Computed values

| Compound | Symmetry | Theory | Remark | Result |
|---|---|---|---|---|
| cubic Al (100)/tetragonal CaHBr (001) | - | r²SCAN+rVV10 | this method failed a lab check: work of separation | W_sep 0.218 J/m² |
| rhombohedral GeTe (11-20)/rhombohedral NaNO3 (10-14) | - | r²SCAN+rVV10 | - | W_sep 0.229 J/m²; shortest nearest-neighbour distance across the interface 2.87 Å; dipole potential step across the interface 0.119 eV |
| hexagonal Mg (0001)/trigonal HfS2 (0001) stack | - | r²SCAN+rVV10 with HSE06 band edges | this method failed a lab check: a barrier's change between two metals on one substrate | n-type Schottky barrier 0.236 eV; p-type Schottky barrier 1.61 eV |
| hexagonal VB2 (10-12)/trigonal Te (10-10) | - | r²SCAN+rVV10 | this method failed a lab check: work of separation | W_sep 2.41 J/m² |
| monolayer MoS2 on Pt(110) | - | r²SCAN+rVV10 | - | ideal work of separation (unrelaxed) 1.82 J/m²; monolayer–substrate separation 2.17 Å; work function Φ of the contact 5.41 eV; vacuum level (VL) shift due to the added sheet -0.368 eV |
| rhombohedral NiS (10-11)/orthorhombic AlTaO4 (010) | - | r²SCAN+rVV10 | - | shortest nearest-neighbour distance across the interface 1.93 Å; dipole potential step across the interface 0.335 eV |
| Hf3S | Cmcm | DFT-r2SCAN | - | E_form -0.8 eV per atom |
| cubic HfC (100)/tetragonal CoSn2 (101) | - | r²SCAN+rVV10 | - | W_sep 1.29 J/m²; shortest nearest-neighbour distance across the interface 1.94 Å; ΔΦ (HfC relative to CoSn2) -0.347 eV |